Calculated properties

| Crystal | System | Functional | Remark | Result |
|---|---|---|---|---|
| gaseous ReO3Br⁺ | doublet, cation of: bromotrioxorhenium | ωB97X-D3(BJ) | - | largest O-Re-O angle 110 degrees |
| clean (110) surface of tungsten | O atom (bonded to C and Si, and to W of the surface) of intact adsorbed SiMe3(OMe), adsorbed at a surface density of 0.88 × 10¹⁴ per cm² | r2SCAN ΔSCF on r2SCAN+rVV10 geometries | its lab check passed, but had no case like this | core-level O 1s binding energy (from the Fermi level, calibrated to one measured line) 532.99 eV |
| amorphous multicomponent oxide with In, Ga and Zn cations in a mole ratio of 2:2:1 | In atom (bonded to 6 O; 2.86 Å from the defect) at interstitial H (charge +1; as a hydroxyl; nearest metals In at 2.6 Å, In at 2.8 Å, In at 2.9 Å, In at 3.0 Å and Ga at 3.1 Å) | HSE06 on r2SCAN geometries | such values missed their lab check, which had only other elements; a learned potential made the glass | quadrupole coupling C_Q of ¹¹⁵In -252 MHz |
| decomposition AlH(CH₃)₂I* → AlH(CH₃)₂* + I* over Al-terminated γ-TiAl(110) | - | optB88-vdW//rev-vdW-DF2 | this method puts whole depositions too far uphill; an adsorbate has partly split | reaction energy (each species adsorbed separately) -0.07 eV |
| zinc blende GaN doped with 16.7% Y on the cation sites | zero stress, one Ga₄₀Y₈N₄₈ special quasirandom structure (SQS) | HSE06 on r2SCAN+rVV10 geometries | this method missed its lab check | computed band gap (counting any defect levels) 3.1 eV |
| tetragonal (P42/nmc) ZrO2 with Sr on 3.12% of the cation sites and compensating vacancies on 1.56% of the O sites | clamped to the polar phase's (001) plane at 0% biaxial strain, in its own lowest orientation, one quasi-random Zr31SrO63 cell | r2SCAN+rVV10 | not checked against measurements | mean optical permittivity 5.01 |
| SiMe3(NMe2) adsorbed on bare Si(100), with buckled dimers (p(2×2)) | adsorbed without dissociation, 0.85/nm² | r2SCAN+rVV10 | - | shortest bond from adsorbate N to surface Si 1.98 Å; largest change in Si-N bond length on adsorption 0.128 Å; largest change in C-N bond length on adsorption 0.050 Å; largest change in Si-C bond length on adsorption -0.019 Å |
| the aqueous cleavage of the Hf-O bond of Hf(OH)3-OHf(OH)3 (a cluster model of HfO2) by OH⁻ | 4 further explicit waters, etchant at 1 mol/L, hydrolysis | ωB97M-V/SMD//B3LYP-D4 | this method missed its lab check; the metal has fewer neighbors than in many solids, so may react far more easily than its film; the metal may hold too few waters; ωB97M-V's barriers on metals are below measured ones; forms with a further bridge, which can be much lower, were left out | Gibbs energy barrier at 25 °C (largest rise from the reactants or any minimum reached first) 55.1 kJ/mol; log10 of the Eyring rate per bond in s⁻¹ (25 °C, 1 mol/L of etchant) 3.1 |